DFT results

Compound, Symmetry, Case, Functional, Remark, Electron affinity χ [eV]
chalcopyrite SnCdSb2(1 1 0) slab, -, d_slab = 9.2 Å, SCAN+rVV10, -, 4.50
Sn2Pb3STe4(11-20) slab, "R3m, no. 160", d_slab = 8.9 Å, LDA, -, 3.88
Ga2S2Te(0 1 0) slab, "Cc, no. 9", d_slab = 13.9 Å, HSE, -, 4.27
calcium platinum arsenide CaPtAs, "Pmc21, no. 26", "(1 1 0) facet, d_slab = 7.8 Å", GGA-PBEsol, -, 3.39
Sr-Ca-Sn compound SrCaSn, "F-43m, no. 216", "(1 1 0) facet, d_slab = 16.3 Å", SCAN, -, 2.72
magnesium cadmium sulfide MgCd4S5, "I-4m2, no. 119", "(1 0 0) facet, d_slab = 8.2 Å", rSCAN, -, 4.06
francium zinc telluride Fr2Zn2Te3, "C2/m, no. 12", "(0 1 0) facet, d_slab = 6.7 Å", r²SCAN+D3(BJ), doubtful: the cell's symmetry or starting geometry may have kept it from a lower structure, 2.23
Na3Ca2BiO6, Fddd, "(001) surface, 14.9 Å film", r²SCAN, -, 2.30